Task: estimate the HISS result for defect complex of an oxygen vacancy and an added hydrogen atom near the a-HfO2/a-InGa3Zn2O8 heterointerface (5.8 Å into the amorphous HfO2 from interface 1) (remark: one site in one model; a lower structure may be missing; the passivant doesn't stay bonded at the defect; not checked against measurements).
Answer: passivation energy with respect to molecular H2 for EF at midgap of amorphous InGa3Zn2O8 (exothermic < 0) -2.21 eV

Q: What does DFT-HSE06 give for Ge in place of Si with additional H near the interface of amorphous SiO2 atop amorphous InGaZnO4 in model 2 (2.5 Å into the amorphous SiO2 from interface 1) (remark: one site in one model; not checked against measurements)?
A: The passivation energy with respect to molecular H2 for EF at midgap of amorphous InGaZnO4 (exothermic < 0) is -1.48 eV.

Q: What does DFT-HSE06 give for an O vacancy with added H near the interface of amorphous Al2O3 on amorphous InGaZnO4 (1.5 Å into the amorphous InGaZnO4 from interface 1) (remark: one site in one model; a nearby site is lower; a lower state of another sort isn't counted; a lower structure may be missing; the passivant doesn't stay bonded at the defect; not checked against measurements)?
A: The passivation energy with respect to molecular H2 for EF at midgap of amorphous InGaZnO4 (exothermic < 0) is -2.05 eV.

Task: estimate the DFT-HSE06 result for an As dangling bond (backed by one As, one Ga and one In) with added H near the interface of Al2O3 on As-terminated In0.5Ga0.5As(001) (1.3 Å into the In0.5Ga0.5As from interface 2, the lower As-terminated (001) face of In0.5Ga0.5As against Al2O3) (remark: one site in one model; a lower structure may be missing; not checked against measurements).
Answer: defect passivation energy with a reservoir of H2 molecules and a mid-gap Fermi level in In0.5Ga0.5As (negative for an exothermic reaction) -0.28 eV

Task: estimate the DFT-r2SCAN result for oxygen vacancy with 2 incorporated hydrogen atoms near the interface of amorphous Al2O3 on amorphous InGa3Zn2O8 (0.4 Å into the amorphous Al2O3 from interface 2) (remark: one site in one model; includes a wider rearrangement of the stack; a lower structure may be missing; the passivant doesn't stay bonded at the defect; an unsure charge correction; not checked against measurements).
Answer: passivation energy with respect to molecular H2 for EF at midgap of amorphous InGa3Zn2O8 (exothermic < 0) -2.18 eV

Task: estimate the DFT-HSE06 result for an O dangling bond (backed by one Si) with added H near the interface of SiO2 on Si(001) (model 3) (5.4 Å into the amorphous SiO2 from interface 1) (remark: one site in one model; a lower structure may be missing; this method missed its lab check).
Answer: energy of the passivation reaction with respect to free H2 molecules, for a Fermi level at the center of the Si bandgap (negative values exothermic) -2.49 eV

Task: estimate the DFT-HSE06 result for an N dangling bond (backed by three Ga) with added H near the interface of SiO2 on the polar faces of Al0.25Ga0.75N (1.1 Å into the Al0.25Ga0.75N from interface 2, the N face, (000-1), of Al0.25Ga0.75N against SiO2) (remark: one site in one model; a lower structure may be missing; not checked against measurements).
Answer: defect passivation energy with a reservoir of H2 molecules and a mid-gap Fermi level in Al0.25Ga0.75N (negative for an exothermic reaction) -2.38 eV

Task: estimate the DFT-r2SCAN result for an N dangling bond (backed by two Si) with added H near the interface of SiO2 on Si3N4 (model 2) (1.2 Å into the amorphous Si3N4 from interface 2) (remark: one site in one model; a lower structure may be missing; not checked against measurements).
Answer: passivation energy with respect to molecular H2 for EF at midgap of amorphous Si3N4 (exothermic < 0) -1.85 eV

Q: What does DFT-r2SCAN give for a Si dangling bond (backed by two Si and one Ge) with added H near the interface of HfO2/SiO2 on Si0.5Ge0.5(001) strained to Si (0.6 Å into the Si0.5Ge0.5 from interface 1, the upper (001) face of Si0.5Ge0.5 against SiO2) (remark: one site in one model; a lower structure may be missing; the same calculation in HSE06 missed its lab check)?
A: The defect passivation energy with a reservoir of H2 molecules and a mid-gap Fermi level in Si0.5Ge0.5 (negative for an exothermic reaction) is -1.02 eV.

Task: estimate the DFT-HSE06 result for the W_In-H complex near the amorphous Al2O3/bixbyite In2O3(001) interface (0.9 Å into the bixbyite In2O3 from interface 1) (remark: one site in one model; the passivant doesn't stay bonded at the defect; its depth differs with its charge; not checked against measurements).
Answer: ΔE_rxn of passivation at EF = (Ec + Ev)/2 of bixbyite In2O3 (reference: H2 molecules, negative = exothermic) -1.68 eV

Q: What does HISS give for oxygen vacancy with 2 incorporated hydrogen atoms near the interface of amorphous HfO2 on amorphous InGaZnO4 (0.8 Å into the amorphous InGaZnO4 from interface 1) (remark: one site in one model; a nearby site is lower; a lower state of another sort isn't counted; includes a wider rearrangement of the stack; a lower structure may be missing; the passivant doesn't stay bonded at the defect; not checked against measurements)?
A: The passivation energy with respect to molecular H2 for EF at midgap of amorphous InGaZnO4 (exothermic < 0) is -3.78 eV.

Q: What does DFT-HSE06 give for Hf substituting for In, with H added, near the a-Al2O3/a-In3GaZn2O8 interface (2.4 Å into the amorphous In3GaZn2O8 from interface 1) (remark: one site in one model; not checked against measurements)?
A: The passivation energy with respect to molecular H2 for EF at midgap of amorphous In3GaZn2O8 (exothermic < 0) is -1.88 eV.

Q: What does HISS give for trivalent Si (bonded to one Ge, one O and one Si) with added H near the interface of the HfO2/SiO2 gate dielectric with strained Si0.75Ge0.25(001) lattice-matched to Si (0.6 Å into the Si0.75Ge0.25 from interface 1, the upper (001) face of Si0.75Ge0.25 against SiO2) (remark: one site in one model; a lower structure may be missing; the same calculation in HSE06 missed its lab check)?
A: The defect passivation energy with a reservoir of H2 molecules and a mid-gap Fermi level in Si0.75Ge0.25 (negative for an exothermic reaction) is -1.33 eV.

Q: What does DFT-r2SCAN give for an O dangling bond (backed by one Si) with added H near the interface of SiO2 on Si0.75Ge0.25(110) strained to Si (5.8 Å into the amorphous SiO2 from interface 1) (remark: one site in one model; a lower structure may be missing; the same calculation in HSE06 missed its lab check)?
A: The defect passivation energy with a reservoir of H2 molecules and a mid-gap Fermi level in Si0.75Ge0.25 (negative for an exothermic reaction) is -1.88 eV.

Q: What does DFT-r2SCAN give for an O dangling bond (backed by one Si) with added H near the interface of SiO2 on the polar faces of 4H-SiC (3.3 Å into the amorphous SiO2 from interface 1, the Si face, (0001), of 4H-SiC against SiO2) (remark: one site in one model; a lower structure may be missing; the same calculation in HSE06 missed its lab check)?
A: The passivation reaction energy referenced to H2 molecules, with the Fermi level at midgap of 4H-SiC (negative = exothermic) is -2.47 eV.

Q: What does HISS give for the nitrogen dangling bond (two silicon neighbors) with added hydrogen close to the interface between Si4O5N2 and (001) silicon (4.5 Å into the amorphous Si4O5N2 from interface 2) (remark: one site in one model; a lower structure may be missing; not checked against measurements)?
A: The energy of the passivation reaction with respect to free H2 molecules, for a Fermi level at the center of the Si bandgap (negative values exothermic) is -2.04 eV.

Q: What does DFT-r2SCAN give for a Ge dangling bond (backed by three Ge) with added H near the interface of nitrided GeO2 on Ge(001) (0.9 Å into the Ge from interface 1) (remark: one site in one model; a lower structure may be missing; not checked against measurements)?
A: The energy of the passivation reaction with respect to free H2 molecules, for a Fermi level at the center of the Ge bandgap (negative values exothermic) is -0.40 eV.

Task: estimate the DFT-HSE06 result for an N dangling bond (backed by three Ga) with added H near the interface of Al2O3 on GaN(0001) (1.2 Å into the GaN from interface 2, the N face, (000-1), of GaN against Al2O3) (remark: one site in one model; a lower structure may be missing; not checked against measurements).
Answer: defect passivation energy with a reservoir of H2 molecules and a mid-gap Fermi level in GaN (negative for an exothermic reaction) -2.22 eV

Task: estimate the DFT-r2SCAN result for a complex of a Zn vacancy and added H near the a-Al2O3/a-InGaZn4O7 heterointerface (2.4 Å into the amorphous InGaZn4O7 from interface 1) (remark: one site in one model; includes a wider rearrangement of the stack; not checked against measurements).
Answer: passivation energy with respect to molecular H2 for EF at midgap of amorphous InGaZn4O7 (exothermic < 0) -1.98 eV

Task: estimate the DFT-HSE06 result for an O vacancy with added 2 H near the interface of amorphous Al2O3 on amorphous SiO2 (0.6 Å into the amorphous Al2O3 from interface 1) (remark: one site in one model; includes a wider rearrangement of the stack; not checked against measurements).
Answer: passivation energy with respect to molecular H2 for EF at midgap of amorphous Al2O3 (exothermic < 0) -1.15 eV

Q: What does DFT-r2SCAN give for Mg on In's site with added H near the interface of amorphous HfO2 on amorphous In3GaZn2O8 (3.2 Å into the amorphous In3GaZn2O8 from interface 1) (remark: one site in one model; not checked against measurements)?
A: The passivation energy with respect to molecular H2 for EF at midgap of amorphous In3GaZn2O8 (exothermic < 0) is -1.51 eV.

Task: estimate the HSE06+D3(BJ) result for an O dangling bond (backed by two Hf) with added H near the interface of amorphous HfO2 on monolayer WSe2 (1.0 Å into the amorphous HfO2 from interface 2) (remark: one site in one model; a lower structure may be missing; not checked against measurements).
Answer: passivation reaction energy (negative if exothermic) exchanging atoms with H2 molecules (Fermi level at mid-gap of monolayer WSe2) -0.91 eV

Q: What does DFT-r2SCAN give for an N dangling bond (backed by three Ga) with added H near the interface of SiO2 on the polar faces of GaN (1.1 Å into the GaN from interface 2, the N face, (000-1), of GaN against SiO2) (remark: one site in one model; a lower structure may be missing; not checked against measurements)?
A: The defect passivation energy with a reservoir of H2 molecules and a mid-gap Fermi level in GaN (negative for an exothermic reaction) is -2.27 eV.

Task: estimate the DFT-HSE06 result for Ge substituting for Zn, with H added, near the a-HfO2/a-InGaZn4O7 interface (2.3 Å into the amorphous InGaZn4O7 from interface 1) (remark: one site in one model; not checked against measurements).
Answer: passivation energy with respect to molecular H2 for EF at midgap of amorphous InGaZn4O7 (exothermic < 0) -1.99 eV

Task: estimate the DFT-r2SCAN result for a Si dangling bond (backed by three Si) with added H near the interface of HfO2/SiO2 on Si(001) (model 2) (0.8 Å into the Si from interface 1, the upper (001) face of Si against SiO2) (remark: one site in one model; a lower structure may be missing; the same calculation in HSE06 missed its lab check).
Answer: energy of the passivation reaction with respect to free H2 molecules, for a Fermi level at the center of the Si bandgap (negative values exothermic) -1.13 eV